1. RuPt2 intermetallic [C2/m, No. 12]: PBEsol mean density of states in a window of roughly ±0.4 eV centred on EF 1.315 states/eV per atom
2. LiZnGe [F-43m]: HSE06 mean density of states in a window of roughly ±0.2 eV centred on EF 0.318 states/eV per atom, mean carrier speed at the Fermi energy 12.07 10⁵ m/s, isotropic shear modulus μ (Hill approximation) 2.90 GPa, VRH-averaged elastic modulus E 8.53 GPa, c11 50.45 GPa, c12 43.37 GPa
3. La2AsN [P4/mmm]: WC mean density of states in a window of roughly ±0.2 eV centred on EF 0.169 states/eV per atom, mean carrier speed at the Fermi energy 2.625 10⁵ m/s
4. CrSbF6 [R-3], on the lattice of MoSbF6: r²SCAN (remark: doubtful: two programs disagree under PBEsol) maximum spin magnetic moment on a single atom 2.577 Bohr magnetons
5. Pb4SnSe2Te3 [R3m, No. 160], (0001)-plane biaxial strain: -4.5%, cell clamped out of plane: r²SCAN ⟨dNN⟩ 3.061 angstrom, minimum first-shell distance around Sn 3.076 angstrom, d_max from Sn to its first coordination shell 3.082 angstrom
6. molybdenum germanide (MoGe) [P4/nmm, No. 129]: r²SCAN ρ 9.238 g/cc, ⟨dNN⟩ 2.635 angstrom, lattice parameter a 3.272 angstrom, lattice parameter c 5.661 angstrom, average Ge-site bond length (14 nearest neighbors) 2.886 angstrom
7. Cs2TeCl4I2 [I4/mmm, No. 139], under 1.5 GPa pressure: r²SCAN lattice parameter a 7.825 angstrom, lattice parameter c 10.10 angstrom, ρ 4.238 g/cc, ⟨dNN⟩ 2.898 angstrom, minimum first-shell distance around I 2.916 angstrom, d_max from I to its first coordination shell 2.916 angstrom
8. ordered Ba0.5Ca0.5Se3 [Amm2, No. 38]: r²SCAN (remark: doubtful: the cell and its end members may not have kept one structure) BaSe3–CaSe3 mixing energy (Cmcm endmembers as reference) 26.00 meV/atom
9. InGa4P2As3 [R3m, No. 160], under 3 GPa pressure: HSE06 (remark: without LO-TO splitting) ω_max(Γ) 394 cm^-1
10. IrRhCdIn intermetallic [F-43m, No. 216]: LDA+SOC lowest zone-centre optic mode frequency (negative when imaginary) 135.4 cm^-1
11. strontium calcium telluride (Sr2CaTe3) [P-3m1, No. 164]: PBEsol c13 26.56 GPa, c33 58.56 GPa, c44 30.83 GPa, Poisson's ratio (Hill) 0.246, longitudinal wave speed cL in a polycrystal 3.750 km s⁻¹, polycrystalline transverse sound velocity 2.177 km s⁻¹
12. ordered Mg0.5Hg0.5Se [I-42d, No. 122], under uniaxial strain of -1% in the [001] direction: HSE06 volume per atom 27.8 Å³/atom